Simulation summary

At the HSE06 on r2SCAN geometries level, an O atom (bonded to 1 In, 1 Ga and 1 Zn at 1.89 to 2.07 Å) in InGaZnO$_{4}$ (amorphous, quench rate = 3 K/ps) (sample 5, generated by quenching, no defect introduced) (remark: such values missed their lab check; a learned potential made the glass) shows a ¹⁷O quadrupole coupling C_Q (eQV_zz/h) of 4.76 MHz.